Q: What does DFT (r2SCAN) give for Ta3Ru2 (P4/mmm)?
A: The slope of ln(magnetic moment) vs. ln(volume) is 4.60 and the modulus of hydrostatic compression is 250 GPa.

Task: estimate the DFT (r2SCAN) result for Ni3Sr (R-3m).
Answer: slope of ln(magnetic moment) vs. ln(volume) 8.82 and modulus of hydrostatic compression 71.3 GPa

Q: What does DFT (r2SCAN) give for Zn5Co4 (I4/mmm)?
A: The slope of ln(magnetic moment) vs. ln(volume) is 0.67 and the modulus of hydrostatic compression is 137 GPa.

Q: What does DFT (r2SCAN) give for CoY2Ge2 (C2/m)?
A: The slope of ln(magnetic moment) vs. ln(volume) is 1.78 and the modulus of hydrostatic compression is 92.0 GPa.

Task: estimate the DFT (r2SCAN) result for AlIn3La3 (C2/m).
Answer: slope of ln(magnetic moment) vs. ln(volume) 0.73 and modulus of hydrostatic compression 53.3 GPa

Q: What does DFT (r2SCAN) give for MnCo5Al4 (P4/mmm)?
A: The slope of ln(magnetic moment) vs. ln(volume) is 1.82 and the modulus of hydrostatic compression is 183 GPa.

Task: estimate the r²SCAN+U result for LaMoP2O8 (P-3m1).
Answer: slope of ln(magnetic moment) vs. ln(volume) 0.08 and modulus of hydrostatic compression 123 GPa

Task: estimate the DFT (r2SCAN) result for Zn3CoBa (Pm-3m).
Answer: slope of ln(magnetic moment) vs. ln(volume) 3.09 and modulus of hydrostatic compression 60.1 GPa

Q: What does r²SCAN+U give for VNb3Sr4O12 (Im-3m)?
A: The slope of ln(magnetic moment) vs. ln(volume) is 1.10 and the modulus of hydrostatic compression is 169 GPa.

Q: What does DFT (r2SCAN) give for Ni9YCa2 (R-3m)?
A: The slope of ln(magnetic moment) vs. ln(volume) is 1.65 and the modulus of hydrostatic compression is 125 GPa.

Task: estimate the DFT (r2SCAN) result for GaCrRu2 (P4/mmm).
Answer: slope of ln(magnetic moment) vs. ln(volume) 2.13 and modulus of hydrostatic compression 236 GPa

Task: estimate the DFT (r2SCAN) result for Sc2Y3Ge3 (P63/mcm).
Answer: slope of ln(magnetic moment) vs. ln(volume) 3.06 and modulus of hydrostatic compression 79.2 GPa